{"compound": "Y2AuCuSi2", "space_group": "P-6m2", "system": "(11-20) surface, 4.2 Å film", "method": "HSE12", "theoretical lowest direct bandgap [eV]": 0.897}
{"compound": "Al2SiS(110) surface", "space_group": "I-42d", "system": "t_film = 15.7 Å", "method": "WC", "VBM depth below vacuum [eV]": 5.0}
{"compound": "KZrTe2", "space_group": "R3m", "method": "optB88-vdW", "electronic DOS in a window of about ±0.4 eV centered on the Fermi energy [states/eV per atom]": 0.570}
{"compound": "V7Al", "space_group": "R-3m", "system": "Zn substituting for Al, 1 in 4", "method": "DFT-r2SCAN", "cell parameter a [Å]": 8.524, "c lattice constant [Å]": 10.27, "average distance from the dopant site to its 14 nearest neighbors [Å]": 2.797, "relative variation of the volume per atom [%]": -0.388}
{"compound": "Nb2V2N5", "space_group": "Cm", "method": "PBEsol+DMFT", "maximum long-time d-shell magnetic moment in the paramagnetic phase [Bohr magnetons]": 0.395, "maximum instantaneous local moment of a d shell [Bohr magnetons]": 1.732, "quasiparticle mass enhancement": 1.391}
{"compound": "SnP2O6F2", "space_group": "P-3", "system": "sheet, 2 layers", "method": "DFT-r2SCAN", "VBM depth below vacuum [eV]": 9.0}
{"compound": "Ta2AlO6", "space_group": "P42/mnm", "system": "(001) surface, 8.9 Å film", "method": "DFT-PBEsol", "surface energy [J m⁻²]": 2.2}
{"compound": "triclinic CuWO4", "space_group": "P-1", "system": "Nb substituting for W, 1 in 4", "method": "PBEsol+DMFT", "remark": "not the ground state", "maximum long-time d-shell magnetic moment in the paramagnetic phase [Bohr magnetons]": 0.956, "maximum instantaneous local moment of a d shell [Bohr magnetons]": 1.018}
{"compound": "Y2SnN", "space_group": "R-3m", "method": "MACE-MPA-0 (machine-learned potential)", "B0 [GPa]": 75}
{"compound": "Sr3Al2Ge4", "space_group": "C2/m", "method": "DFT-r2SCAN", "min. internuclear distance [Å]": 2.520}
{"compound": "HfPtS2Se2", "space_group": "P-3m1", "system": "Br_Se center, 1 in every 8 substituted", "method": "DFT-r2SCAN", "largest single-site spin moment (m_max) [Bohr magnetons]": 0.102}
{"compound": "HPb2PF10", "space_group": "P-1", "system": "Ge_Pb center, 1 in every 4 substituted", "method": "DFT-r2SCAN", "theoretical widest band gap in the vicinity of the Fermi level [eV]": 5.401, "theoretical electronic gap between occupied and empty levels [eV]": 5.401}
{"compound": "Fe15Ni", "space_group": "Pm-3m", "system": "neutral Fe vacancy (site 4 of 4), 32-atom cell", "method": "DFT-r2SCAN", "electronic DOS in a window of about ±0.4 eV centered on the Fermi energy [states/eV per atom]": 0.633, "electron spin polarization in an energy window around EF [%]": -57.27, "largest single-site spin moment (m_max) [Bohr magnetons]": 2.950}
{"compound": "Nb2Ti3C5", "space_group": "R-3m", "system": "neutral N_i center, simulation box of 40 atoms", "method": "HSE12s", "electronic DOS in a window of about ±0.4 eV centered on the Fermi energy [states/eV per atom]": 0.220}
{"compound": "HfTa2Ge2(100) surface", "space_group": "P4/mbm", "system": "t_film = 13.9 Å", "method": "DFT-HSE06", "theoretical E_gap [eV]": 0.0}
{"compound": "MgSnCoF6", "space_group": "P312", "system": "(11-20) surface, 5.3 Å film", "method": "DFT-HSE06", "electron affinity χ [eV]": 2.5}